crystal & symmetry & system & method & result \\
\hline
Ge2Pb2S3Se & R-3m & in the Pb2Sn2S3Se lattice & r2SCAN & mean distance to the nearest neighbour 2.944 Å; mean distance from the Ge site to its 6 nearest neighbours 2.903 Å \\
Cl4Rb3Tl & I4/mmm & +3% biaxial strain parallel to (100) & r2SCAN & lowest optical phonon at the zone centre (negative if imaginary) -35.47 cm⁻¹; mean electronic relative permittivity 2.568; long-wavelength refractive index (mean over directions) 1.603 \\
L21 Co2MnSb & - & P = 3 GPa & HSE06 & density of states within about 0.2 eV of the Fermi level 0.172 states/eV per atom; spin polarisation near the Fermi level 66.68 %; largest spin moment on one atom 3.846 μB \\
Lu2MgO6Rh & R-3 & - & PBEsol & elastic constant C13 66.48 GPa; elastic constant C33 131.8 GPa; elastic constant C44 48.30 GPa; largest spin moment on one atom 0.384 μB; Poisson's ratio (Hill average) 0.290; longitudinal speed of sound in a polycrystal 4.871 km/s \\